Calculations on a nanosheet of In<sub>2</sub>SbI with r²SCAN yield an orientationally averaged effective hole mass (harmonic average) of 0.171 mₑ. With LDA, we obtain for a sheet of InS (+1% biaxial strain in its plane) an orientationally averaged effective hole mass (harmonic average) of 0.506 mₑ, a strain energy per atom of 1.157 meV atom⁻¹ and an average in-plane stress (tensile positive) of 0.392 N/m. Calculations on moissanite-6H (SiC) (-0.8% equibiaxial strain in (0001)) with PBEsol yield an orientationally averaged effective hole mass (harmonic average) of 0.723 mₑ. Experiment gives unstrained SiC (6H, P63mc) a hole mass of 1 m_e (single overall value). Calculations on a nanosheet of ordered W<sub>0.5</sub>Mo<sub>0.5</sub>Se<sub>2</sub> (strained +0.5% along both in-plane axes) with GFN1-xTB (tight binding) yield an orientationally averaged effective hole mass (harmonic average) of 0.949 mₑ, a strain energy per atom of 0.547 meV atom⁻¹ and an average in-plane stress (tensile positive) of 0.534 N/m.